crystal; symmetry; case; theory; substitutional energy [eV]
trigonal Ti3NbAl2C2; P3m1, trigonal; Hf_Nb center, 1 out of 4; DFT-PBEsol; 0.09